GaAlO₃ (gallium aluminum oxide) (R3̄), (101̄1) slab, 4.0 Å film
functional: HSE06@PBE
ionization potential: 7.5 eV